Computed values

formula  space group  case  theory  remark  result
ordered Sc2Se0.5Te2.5  C2/m, monoclinic  substitutional P on the Se site (P_Se), on 1 of 4 sublattice sites  DFT-r2SCAN  -  a-axis lattice constant 17.73 Å; b-axis lattice constant 4.047 Å; unit-cell edge length c 8.232 Å; average distance from the impurity site to the 6 nearest atoms 2.751 Å; change in average atomic volume -1.166 %
HfZrSSe3  Cm, monoclinic  -  PET-OMat-S+D3(BJ) (machine-learned potential)  -  GH 27.13 GPa; aggregate Young's modulus Y (VRH) 65.73 GPa; polycrystalline Poisson's ratio ν (Hill average) 0.211
Mg2Hf2SbAs  Cmcm, orthorhombic  -  r2SCAN+rVV10  doubtful: it includes the strain energy of another functional's geometry  E_f -0.54 eV atom⁻¹
CsRbY2Se4  P-6m2, hexagonal  neutral vacancy on the Y sublattice (V_Y), calculated in a cell of 32 atoms  DD-PBE0  doubtful: the run may have ended in a false, metastable or unconverged electronic or spin state  computed largest spacing between adjacent energy levels near the Fermi level 2.038 eV; total spin moment ms of the cell 0.500 μ_B; maximum local spin moment 0.234 μ_B